Calculated properties

With r2SCAN meta-GGA, we obtain for the H interstitial (H(i)) in TaSi2 (tantalum disilicide) (P6222) (most stable position, H coordination: 2 Si + 2 Ta) (remark: rough, from a coarse k-mesh) a trace of the relaxation volume tensor of 2.5 Å3. Calculations on the gas-phase ion-pair formation e⁻ + Si(OMe)3(Me-amd) → Si(OMe)3⁺ + Me-amd⁻ + e⁻ (Me-amd: N,N'-dimethylacetamidinato) with PBE0-D3(BJ)//ωB97X-D3(BJ) (remark: not checked against measurements) yield a thermodynamic energy threshold E_thr at 0 K of 8.79 eV. Calculations on the reaction 7/3 Al(C2H5)3(g) + RuCl4(g) → RuAl(s) + 4/3 AlCl3(g) + 7 C2H4(g) + 7/2 H2(g) with rev-vdW-DF2 (remark: this method missed its lab check, putting depositions too far uphill) yield an electronic reaction energy ΔE_r of -0.98 eV, a ΔG_rxn (200 °C, each gas at 1 bar) of -7.08 eV, a ΔG_rxn (300 °C, each gas at 1 bar) of -8.14 eV and a ΔG_rxn (400 °C, each gas at 1 bar) of -9.20 eV. Calculations on the reaction O-H* + O-Mg(C5H5)* → (O)2Mg* + CpH (later ligand exchange; following O-H* + MgCp2 → O-Mg(C5H5)* + CpH; the grafted Mg is bonded to two O and one OH of the surface) on hydroxylated m-HfO2(001) with 7.6 bridging OH per nm² (cell area 1.06 nm²) with rev-vdW-DF2//r2SCAN+rVV10 (remark: r2SCAN+rVV10 missed its lab check on barriers) yield an activation energy E_a of 1.21 eV and a reverse barrier height measured from the adsorbed product state of 0.20 eV. With HISS, we obtain for a near-interface O vacancy complexed with 2 H atoms for SiO2 on the polar faces of GaN (interface 1 between GaN (Ga face, (0001)) and amorphous SiO2, 0.7 Å into the SiO2) (remark: one site in one model; shallow levels aren't counted; the passivant doesn't stay bonded at the defect) an equilibrium charge state with E_F = E_VBM of GaN of 4 e and a thermodynamically stable charge state at E_F = E_CBM in GaN of 0.00 e. With r2SCAN meta-GGA, we obtain for Hf on Si's site in TiSi (Pnma) a QTAIM atomic charge q(Hf) of 0.36 e, a magnetic moment on the Hf atom of 0.28 Bohr magnetons, a trace of the relaxation volume tensor of 12.3 Å3, a nearest Hf–Si separation of 2.60 angstrom and a nearest Hf–Ti separation of 2.61 angstrom. With r2SCAN ΔSCF on r2SCAN+rVV10 geometries, we obtain for an F atom (in F4S, which has no bond to the surface; bonded to S; accepting an H bond from O; one of 2 alike) of reacted SF6 (split into F4S (with no bond to the surface) and 2 × F (on Si)) on Si0.5Ge0.5(100) passivated with OH on the Si end and H on the Ge end of every dimer, switching sides from one dimer to the next in the row (surface concentration Γ = 0.82 nm⁻²) (remark: not checked against measurements; one random arrangement of the alloy; other products may be lower; less sure, as electrons probably drifted into a level that the hole pulls down) a chemical shift ΔE_b of the fluorine 1s binding energy relative to fluorine bonded to sulfur in SF6 vapour of -4.87 eV and a final-state relaxation contribution to the F 1s chemical shift from fluorine bonded to sulfur in the free SF6 molecule of -2.72 eV. With ωB97M-V//ωB97X-D3(BJ), we obtain for gaseous Sb(SiMe3)Cl2 (name: dichloro(trimethylsilyl)antimony) a positive-ion energy change on relaxing from the neutral's geometry of -0.49 eV and an energy change on structural relaxation of the anion after vertical electron attachment of -1.58 eV. With r2SCAN+rVV10//rev-vdW-DF2, we obtain for the fragmentation Ta(CH3O)4(NH3)(a) → Ta(CH3O)4(a) + NH3(a) on (10-11)-oriented ε-TaN with nitrogen termination (remark: the same calculation in rev-vdW-DF2 missed its lab check) an E_a from the adsorbed reactant of 0.69 eV. With PBE0-D3(BJ)/SMD//B3LYP-D4, we obtain for the aqueous cleavage of the Si-H bond of Si-H on the dimer of a nine-atom cage cut from Si(100) and capped with H (a cluster model of silicon) by HF2⁻ with NH4⁺ (microsolvated by 3 additional H2O, c(preassociated etchant) = 1 mol/L, associative path) (remark: this method missed its lab check) an overall free-energy barrier ΔG‡ (25 °C, largest climb from the reactants or any earlier minimum) of 112.5 kJ mol⁻¹ and a log10 of the reaction rate per bond in 1/s from the Eyring equation at 25 °C with the preassociated etchant complex at 1 M of -6.9. With HISS, we obtain for oxygen interstitial near the heterointerface of an amorphous HfO2 film on amorphous InGaZn4O7 (distance 1.6 Å into a-HfO2 from interface 2, bonding: 1 O (q = +2), 1 Hf + 1 In + 2 Zn (q = -2)) (remark: one site in one model; the defect moves or rebonds away from this site; its depth differs with its charge; the same calculation in HSE06 missed its lab check) an effective correlation energy U (negative for negative-U behavior), charge state 0 of -0.01 eV and an effective correlation energy U (negative for negative-U behavior), charge state -1 of 0.07 eV. With binary-encounter-Bethe (BEB) theory on G0W0 levels//ωB97X-D3(BJ), we obtain for gaseous BiF4 (name: bismuth tetrafluoride) (remark: not checked against measurements) a total ionization cross section at an incident electron energy of 100 eV of 8.45 Å², a total ionization cross section at an incident electron energy of 200 eV of 7.62 Å², a total ionization cross section at an incident electron energy of 500 eV of 4.97 Å² and a total ionization cross section at an incident electron energy of 1000 eV of 3.15 Å². With HSE06 on r2SCAN geometries, we obtain for a single interstitial Ag atom in a-HfO2 (+1 charge state, average over supercells) (remark: not checked against measurements; a learned potential made the glass; a lower path may be missing; the glass settles at the lowest site, which raises the barrier) an activation barrier for moving 10 Å from the ground-state site of 2.80 eV. Calculations on SiF adsorbed on Si-terminated tetragonal WSi2(112) precovered with 12.1 O per nm² (1.24 nm² cell) with rev-vdW-DF2 (remark: the surface itself rearranges; the layer rearranges into a higher form than its reference, and a lower one may exist; an adsorbed state may be short-lived; may include a further rebuilding of the surface) yield a total net Bader charge summed over the adsorbate atoms of -0.05 e, a work function shift upon adsorption of 0.26 eV and a highest-frequency harmonic mode of the adsorbate of 802 1/cm. Calculations on an O atom (bonded to 3 Ga; 3.72 Å from the defect) at an O vacancy holding one H (charge +1; as H on metal; the missing O was bonded to 3 Ga and 1 Zn; nearest metals Ga at 1.7 Å, Ga at 2.1 Å, Ga at 2.3 Å, Zn at 2.8 Å and Ga at 3.5 Å) in amorphous ternary oxide containing gallium and zinc in a mole ratio of 5 to 1 with LAK on r2SCAN geometries (remark: such values missed their lab check; a learned potential made the glass; the sign means little, as η is near 1) yield a nuclear quadrupole coupling constant C_Q of ¹⁷O of -4.37 MHz. With DD-PBE0 on HSE06 geometries, we obtain for a substitutional Hf impurity at the Al site neighboring a substitutional N impurity at the O site (Hf(Al)–N(O)) in α-alumina (R-3c) (charge -1, spin 1/2, about C1 symmetry, nucleus: O with 3 Al at 1.79 to 1.99 Å and 1 Hf at 2.08 Å, 2.08 Å from the atom with the most spin) (remark: the sign means little, as η is near 1) an e²qQ/h for ¹⁷O of -2.44 MHz. Calculations on the removal of one surface atom as GaF3(g) on fluorinated β-Ga2O3 (010) surface in reconstructed form, terminal and bridging F present, with 2.2 O per nm² replaced by 2 F each (1.37 nm² supercell) with RPBE//r2SCAN+rVV10 (remark: not checked against measurements; a rebuilt layer, which a real surface needn't reach; an upper bound) yield a ΔE_removal at the most favorable site found, with any ligands drawn from the surface of 2.16 eV. With PBE0-D3(BJ)/SMD//B3LYP-D4 with no outer waters, we obtain for the ligand substitution [Hf(OH)2(H2O)6]²⁺ + C2H4O3 ⇄ [Hf(C2H2O3)(H2O)6]²⁺ + 2 H2O in aqueous medium (ligand, in any protonation state: glycolate) (remark: not checked against measurements, and ωB97M-V/SMD's mean absolute error on binding constants is 9.3 log units) a base-10 logarithm of the equilibrium constant at 25 °C of 6.7. Calculations on SiHCl3* ⟶ SiHCl2* + Cl* on a 5.1 nm⁻² F-precovered, Si-terminated PtSi(011) surface (b < a < c) (supercell area of 1.58 nm²) with RPBE//rev-vdW-DF2 yield a transition-state level on the energy profile, with the gas-phase reactant as zero of 2.85 eV. Calculations on CdTe (F-43m) with Cu on 3.12% of the Cd sites (4.5×10²⁰ cm⁻³) (periodic array of neutral dopants, at the undoped r2SCAN+rVV10 lattice, no spin-orbit coupling) with LAK on r2SCAN geometries (remark: the same calculation in HSE06 missed its lab check) yield a theoretical change in E_g on adding as many holes to the undoped host in jellium of 0.007 eV, an optical band gap widening (undoped host, same hole concentration, jellium background) of 0.257 eV, an optical mass of the pristine host at the same hole density with compensating jellium of 0.622 mₑ and an unscreened plasmon energy of the undoped host at matched hole density in a homogeneous neutralizing background of 1.00 eV. Calculations on the reaction H2O → OH* + H* (dissociative adsorption) on Ni(111) clean surface (0.83 nm² supercell) with transition-state theory on RPBE//r2SCAN+rVV10 (remark: r2SCAN+rVV10 missed its lab check on barriers) yield a log10 of the number of barrier crossings per second per free site from the gas at 1 Torr, 100 °C of -8.9, a log10 of the number of barrier crossings per second per free site from the gas at 1 Torr, 200 °C of -6.4, a log10 of the number of barrier crossings per second per free site from the gas at 1 Torr, 300 °C of -4.8 and a log10 of the number of barrier crossings per second per free site from the gas at 1 Torr, 400 °C of -3.6. Calculations on the gas-phase reaction ZnMe(Me-amd) → ZnMe + Me-amd (Me-amd: N,N'-dimethylacetamidinato) with a collision-limit estimate on CCSD(T)//PBE0-D3(BJ) (remark: not checked against measurements; the program warned about an electronic state) yield a log10 k_∞ (s⁻¹), upper bound, 200 °C of -23.5, a log10 k_∞ (s⁻¹), upper bound, 300 °C of -16.1 and a log10 k_∞ (s⁻¹), upper bound, 400 °C of -10.9. With B3LYP-D4/C-PCM, we obtain for the first intermediate in the aqueous cleavage of the Si-O bond of Si(NH2)3-OSiH3 (a cluster model of silicon oxynitride) by HF with H3PO4 (3 further explicit waters, etchant at 1 mol/L, its parts already together, associative path; at this point: adduct) a Si–O(leaving group) distance of 1.654 angstrom, a d(Si–F) of the new bond of 1.735 angstrom and an angle between the newly bound group and the leaving group at the reaction center of 93 °. With ωB97M-V/SMD//B3LYP-D4, we obtain for the third transition state in the aqueous cleavage of the Si-B bond of SiF3-BH3⁻ (a cluster model of boron-doped silicon) by F⁻ (3 further explicit waters, etchant at 1 mol/L, associative path; at this point: Si-F forms and Si-B breaks) (remark: continuum solvation is poor at so high a charge) a Si(central)–B(leaving) Wiberg index of 0.18, an IAO atomic charge at the Si centre of 1.98 e, an IAO partial charge of the leaving boron atom of -0.33 e and a Wiberg index for the partially formed Si-F bond of 0.07.